First-principles data

Task: estimate the r²SCAN result for Ti₆RhN₄ (#63).
Answer: orbital-resolved DOS at E_F for Rh 4d (eV⁻¹ per Rh atom) 0.42, orbital-resolved DOS at E_F for Ti 3d (eV⁻¹ per Ti atom) 0.74 and orbital-resolved DOS at E_F for N 2p (eV⁻¹ per N atom) 0.080